OH-terminated amorphous SiO<sub>2</sub> (4.1 OH nm⁻²), Cl atom (in C3H7Cl2Si; bonded to Si; one of 2 alike) of the adsorbed product of the step O-H* + Si(nPr)Cl3 → O-Si(nPr)Cl2* + HCl, coverage = 0.69/nm2 / PBEsol ΔSCF on r²SCAN+rVV10 geometries (remark: not checked against measurements; one small patch, and a learned potential made the glass; the surface is metastable, as it has a lower form; the product may have lower forms) / core-level Cl 2p3/2 binding-energy shift (relative to Cl bonded to Si in gaseous Si(nPr)Cl3): -0.41 eV